Computed values

crystal	symmetry	case	theory	remark	substitution energy [eV]
GaAl5As6	P3m1	In substituting for Al (site 4 of 5), 1 in 15	RPBE	doubtful: it includes the strain energy of another functional's geometry	0.59
hafnium titanium iridium silicide HfTiIr2Si4	Pm, no. 6	Co substituting for Ir (CoIr) (site 1 of 2), 1-in-8 replacement	PET-OMat-S (machine-learned potential)	-	0.64
Si4GeC3	P-43m, no. 215	In substituting for Si (InSi), 1-in-16 replacement	PET-OMat-S (machine-learned potential)	-	1.84
intermetallic Rh3Al	P63/mmc, no. 194	Cd substituting for Al (CdAl), 1-in-6 replacement	DFT (PBEsol)	-	2.21
gold zinc tin telluride Au2ZnSnTe4	I-42m, no. 121	Bi substituting for Sn (BiSn), 1-in-4 replacement	PET-MAD-S 1.6 (machine-learned potential)	-	0.65
WMoCuAl5	P4/mmm	Ta substituting for Mo, 1 in 4	revPBE	doubtful: it includes the strain energy of another functional's geometry	0.14
Ag2ClBr	P3m1, no. 156	Zn substituting for Ag (ZnAg) (next to 1 Br and 3 Cl), 1-in-18 replacement	DFT (PBEsol)	-	0.10
tin germanide SnGe2	P3m1, no. 156	Al substituting for Ge (AlGe) (next to 4 Sn), 1-in-16 replacement	PET-OMat-S (machine-learned potential)	-	0.42
Ge5Si9	R3m, no. 160	Sn substituting for Ge (SnGe) (site 4 of 5), 1-in-15 replacement	DFT (PBE)	doubtful: it includes the strain energy of another functional's geometry	0.53
Bi2Sb4Se6Te3	-	P substituting for Se (PSe) (next to 3 Sb) in a sheet, 1-in-12 replacement	PET-OMAD-S (machine-learned potential)	-	1.05
copper titanium sulfide CuTi2S4	I41/amd, no. 141	Ga substituting for Cu (GaCu), 1-in-4 replacement	DFT (LDA)	doubtful: it includes the strain energy of another functional's geometry	-0.12
GeSi2N4	I-42d	B substituting for Ge, 1 in 4	DFT (PBEsol)	doubtful: it includes the strain energy of another functional's geometry	0.30
WC-type TaC	-	Ti substituting for Ta (TiTa), 1-in-18 replacement	DFT (LDA)	-	0.21
intermetallic Hf2Au	I4/mmm, no. 139	vanadium substituting for Hf, 1-in-18 doping, with -0.75% equibiaxial strain parallel to (001)	DFT (PBEsol)	-	1.29
A15 Nb3Ge	-	Zr substituting for Nb (ZrNb), 1-in-24 replacement	DFT (r2SCAN)	-	0.18
intermetallic RuAl	R-3m, no. 166	Sn substituting for Al (SnAl), 1-in-16 doping, with -1.5% equibiaxial strain parallel to (111)	DFT (PBEsol)	-	1.33